Simulation summary

We ran r2SCAN meta-GGA on orthorhombic CaSn5 (space group Cmmm) and found that its absorption of a small sphere in water (400 to 700 nm) is 11 μm²/μm³ and its absorption of a small sphere in water (700 to 1350 nm) is 2.1 μm²/μm³. When tetragonal K8BaSe6 (space group I-42m) is calculated with r2SCAN+rVV10, the absorption of a small sphere in water (400 to 700 nm) is 0.77 μm²/μm³ and the absorption of a small sphere in water (700 to 1350 nm) is 17 μm²/μm³. We ran r2SCAN meta-GGA on cubic MgZrPdAg (space group F-43m) and found that its absorption of a small sphere in water (400 to 700 nm) is 22 μm²/μm³ and its absorption of a small sphere in water (700 to 1350 nm) is 8.4 μm²/μm³. When hexagonal Zr2GeN (space group P6_3/mmc) is calculated with r2SCAN meta-GGA, the absorption of a small sphere in water (400 to 700 nm) is 15 μm²/μm³ and the absorption of a small sphere in water (700 to 1350 nm) is 5.8 μm²/μm³. We ran r2SCAN meta-GGA on CaPt2Ge (space group Cmcm) and found that its absorption of a small sphere in water (400 to 700 nm) is 18 μm²/μm³ and its absorption of a small sphere in water (700 to 1350 nm) is 5.8 μm²/μm³. When tetragonal La2TiRh3P4 (space group P-4m2) is calculated with r2SCAN meta-GGA, the absorption of a small sphere in water (400 to 700 nm) is 15 μm²/μm³ and the absorption of a small sphere in water (700 to 1350 nm) is 6.3 μm²/μm³. We ran r2SCAN+rVV10 on monoclinic AuGeBi (space group C2) and found that its absorption of a small sphere in water (400 to 700 nm) is 9.4 μm²/μm³ and its absorption of a small sphere in water (700 to 1350 nm) is 2.1 μm²/μm³. When tetragonal LaPt3Ga4 (space group P4/mmm) is calculated with r2SCAN meta-GGA, the absorption of a small sphere in water (400 to 700 nm) is 24 μm²/μm³ and the absorption of a small sphere in water (700 to 1350 nm) is 3.7 μm²/μm³. We ran r2SCAN meta-GGA on trigonal Zr8C3N3S2 (space group P-3m1) and found that its absorption of a small sphere in water (400 to 700 nm) is 24 μm²/μm³ and its absorption of a small sphere in water (700 to 1350 nm) is 4.4 μm²/μm³. When Sc2Ir (space group Fd-3m) is calculated with r2SCAN meta-GGA, the absorption of a small sphere in water (400 to 700 nm) is 13 μm²/μm³ and the absorption of a small sphere in water (700 to 1350 nm) is 4.4 μm²/μm³. When orthorhombic Ti4C2As (space group Cmcm) is calculated with r2SCAN meta-GGA, the absorption of a small sphere in water (400 to 700 nm) is 13 μm²/μm³ and the absorption of a small sphere in water (700 to 1350 nm) is 5.9 μm²/μm³. When Y6Ge3AsS2 (space group C2/m) is calculated with r2SCAN meta-GGA, the absorption of a small sphere in water (400 to 700 nm) is 18 μm²/μm³ and the absorption of a small sphere in water (700 to 1350 nm) is 9.7 μm²/μm³. We ran r2SCAN meta-GGA on hexagonal MgZrAu (space group P-62m) and found that its absorption of a small sphere in water (400 to 700 nm) is 18 μm²/μm³ and its absorption of a small sphere in water (700 to 1350 nm) is 4.9 μm²/μm³. We ran r2SCAN meta-GGA on tetragonal BaMg2NiIn (space group P4/mmm) and found that its absorption of a small sphere in water (400 to 700 nm) is 14 μm²/μm³ and its absorption of a small sphere in water (700 to 1350 nm) is 5.4 μm²/μm³. We ran r2SCAN meta-GGA on tetragonal MgZrZn2 (space group P4/mmm) and found that its absorption of a small sphere in water (400 to 700 nm) is 18 μm²/μm³ and its absorption of a small sphere in water (700 to 1350 nm) is 6.1 μm²/μm³. We ran r2SCAN meta-GGA on orthorhombic Ca2Rh4PtB4 (space group Fmmm) and found that its absorption of a small sphere in water (400 to 700 nm) is 19 μm²/μm³ and its absorption of a small sphere in water (700 to 1350 nm) is 3.2 μm²/μm³.